Simulation summary

HfZrO4 (Pc), vacancy of O next to a vacancy of O, polar orthorhombic phase, Hf and Zr in alternate (001) planes, charge +1, spin 1/2, on the O site with 1 Hf and 2 Zr at a mean 2.11 Å and the O site with 2 Hf and 2 Zr at a mean 2.19 Å, about C1 symmetry | hybrid DFT (HSE06) | net spin magnetization summed over all Hf sites: 0.22 electrons | net spin magnetization summed over all O sites: 0.35 electrons | net spin magnetization summed over all Zr sites: 0.43 electrons
m-hafnium dioxide, lanthanum–vacancy defect pair (La_Hf–V_O), defect charge +2, S = 1/2, O position (3 × Hf, d_avg = 2.08 Å), ~C1 point symmetry | r²SCAN on HSE06 geometries | net spin magnetization summed over all Hf sites: -0.04 electrons | net spin magnetization summed over all La sites: 0.00 electrons | net spin magnetization summed over all O sites: 1.04 electrons
HfSiO4 (I41/amd), P on Si's site, charge -2, spin 1/2, about C1 symmetry | DD-PBE0 on HSE06 geometries (remark: this charge is never the stable one) | net spin magnetization summed over all Hf sites: 0.05 electrons | net spin magnetization summed over all O sites: 0.39 electrons | net spin magnetization summed over all P sites: 0.52 electrons | net spin magnetization summed over all Si sites: 0.05 electrons